Simulation summary

Crystal, Functional, Remark, hop frequency per pathway in the second easiest direction at 25 °C [s⁻¹], hop frequency per pathway in the second easiest direction at 100 °C [s⁻¹], hop frequency per pathway in the second easiest direction at 250 °C [s⁻¹], hop frequency per pathway in the second easiest direction at 400 °C [s⁻¹]
one adsorbed Ge atom on an Rh(110) substrate, transition-state theory on PBEsol, the same calculation in r2SCAN+rVV10 missed its lab check on barriers, 8e-10, 1.6e-05, 1.3, 690